In4B4N4AsP3 (P3m1) by LDA (remark: doubtful: it includes the strain energy of another functional's geometry) => formation energy referenced to the P3m1 phases of InBNP and InBNAs 0.199 meV/atom